DFT results

When Gd6Cd8Zn15 [Fm-3m] is calculated with PBE+U, the ΔH_f is -0.20 eV per atom.

When R-Nb2O5 [C2/m] is calculated with PBE+D2 (remark: doubtful: it includes the strain energy of another functional's geometry), the ΔH_f is -2.66 eV per atom. In experiments on Nb2O5 (phase not stated), the formation enthalpy is -1901.6 kJ/mol, or -2.8155 eV/atom (298 K).

When Be5Hf [P6/mmm] is calculated with vdW-DF-cx, the ΔH_f is -0.24 eV per atom.

When Cd3MgS2Se2 [P3m1] is calculated with SCAN (remark: doubtful: it includes the strain energy of another functional's geometry), the ΔH_f is -0.93 eV per atom.

When In3Bi [Fm-3m] is calculated with PBEsol, the ΔH_f is 0.02 eV per atom.

When W4GaSe8 [F-43m] is calculated with PBE, the ΔH_f is -0.43 eV per atom.

When BiTaO2Se2 [Cmmm] is calculated with optB88-vdW (remark: doubtful: it includes the strain energy of another functional's geometry), the ΔH_f is -1.27 eV per atom.

We ran PBE on ilmenite-type cadmium metastannate (remark: doubtful: it includes the strain energy of another functional's geometry) and found that its ΔH_f is -1.31 eV per atom.